DFT results

[LDA] Sn₂PbBaF₈ in C2/m, No. 12, atomically thin sheet, 1 layer: ionization potential = 6.31 eV
[HSE] B1 CaTe, (001) face, 18.9 Å film: ionization potential = 5.07 eV